Compound & Case & Theory & Remark & Initial-state oxygen 1s core-electron binding energy minus its mean value in the film without defects [eV] & O 1s binding energy shift in the initial-state approximation, relative to the same atom without the defect [eV] \\
\hline
InGaZnO$_{4}$ (amorphous) & O atom (bonded to 1 Ga and 3 Zn; 2.71 Å from the defect) at an O vacancy (charge +2; the missing O was bonded to 2 Ga and 1 Zn; nearest metals Zn at 1.8 Å, Ga at 2.2 Å, Ga at 2.3 Å, Zn at 2.9 Å and Zn at 3.4 Å) & r2SCAN meta-GGA & not checked against measurements; a learned potential made the glass; without the cell's charged background, about 0.2 eV higher per unit of positive charge; with the core hole its sign may differ & 0.14 & 0.07 \\
amorphous In-Ga-Zn oxide (In:Ga:Zn = 5:1:3) & O atom (bonded to 3 In and 1 Zn; 3.43 Å from the defect) at an O vacancy (charge 0; the missing O was bonded to 3 In; nearest metals In at 2.0 Å, Zn at 2.2 Å, In at 2.4 Å, In at 2.5 Å and In at 2.9 Å) & r2SCAN meta-GGA & not checked against measurements; a learned potential made the glass; the structure isn't a minimum in HSE06; it may ionize in a larger cell; with the core hole its sign may differ & 0.05 & 0.08 \\
amorphous In-Ga-Zn oxide (In:Ga:Zn = 2:1:1) & O atom (bonded to 3 Ga; 3.17 Å from the defect) at an O vacancy holding one H (charge -1; as H on metal; the missing O was bonded to 2 Ga and 1 Zn; nearest metals Ga at 1.7 Å, Ga at 1.9 Å, Zn at 2.4 Å, Ga at 2.6 Å and Ga at 3.7 Å) & r2SCAN meta-GGA & not checked against measurements; a learned potential made the glass; the structure isn't a minimum in HSE06; metals trap two of the electrons, and in HSE06 such forms are almost never as stable as charge +1; without the cell's charged background, about 0.2 eV higher per unit of positive charge; with the core hole its sign may differ & 0.35 & -0.09 \\
non-crystalline In–Ga–Zn oxide with [In]:[Ga]:[Zn] = 3:1:2 & O atom (bonded to 3 In and 1 Zn; 2.89 Å from the defect) at an O vacancy holding one H (charge -1; as H on metal; the missing O was bonded to 3 In; nearest metals In at 1.5 Å, In at 2.2 Å, Ga at 2.5 Å, In at 2.7 Å and In at 3.5 Å) & r2SCAN meta-GGA & not checked against measurements; a learned potential made the glass; it may ionize in a larger cell; metals trap two of the electrons, and in HSE06 such forms are almost never as stable as charge +1; includes a lasting rearrangement of the glass; without the cell's charged background, about 0.2 eV higher per unit of positive charge; with the core hole its sign may differ & 0.05 & 0.14 \\
non-crystalline In–Ga–Zn oxide with [In]:[Ga]:[Zn] = 1:1:2 & O atom (bonded to 2 In and 1 Ga; 1.81 Å from the defect) at interstitial H (charge +1; as a hydroxyl; nearest metals Zn at 2.3 Å, Zn at 2.6 Å, Zn at 2.6 Å, In at 2.7 Å and In at 2.8 Å) & r2SCAN meta-GGA & not checked against measurements; a learned potential made the glass; without the cell's charged background, about 0.2 eV higher per unit of positive charge; with the core hole its sign may differ & 0.08 & 0.21 \\